First-principles data

ilmenite lithium metaniobate by DFT (PBEsol) -> energy relative to the C2/c structure -18.80 meV/atom
α-cristobalite silicon(IV) oxide [P4₁2₁2, #92] by PBEsol+D3 (remark: doubtful: it includes the strain energy of another functional's geometry) -> energy relative to the C2/c structure -4.00 meV/atom
Ta₂O₅ (ditantalum pentoxide) [Pbam, #55] by SCAN (remark: doubtful: it includes the strain energy of another functional's geometry) -> energy relative to the C2/c structure 111.0 meV/atom
NaSi [Fm-3m] by DFT (r2SCAN) (remark: doubtful: it includes the strain energy of another functional's geometry) -> energy relative to the C2/c structure 1060 meV/atom
SbO2 [Fm-3m] by SevenNet-l3i5 (machine-learned potential) -> energy relative to the C2/c structure 380.9 meV/atom
GeO₂ (germanium(IV) oxide) [I4₁/amd, #141] by PW91 -> energy relative to the C2/c structure -12.84 meV/atom
Nb₂O₅ (diniobium pentoxide) [P2₁/m, #11] by MACE-MPA-0+D3(BJ) (machine-learned potential) -> energy relative to the C2/c structure 53.81 meV/atom